Simulation summary

compound & symmetry & theory & result \\
\hline
SrCu2InSn & P4/nmm, tetragonal & r2SCAN & ΔEf -0.26 eV per atom \\
NbP4O12 & Pbcn, orthorhombic & r2SCAN & shear elastic modulus 20 GPa; Young's modulus (Y) 26 GPa \\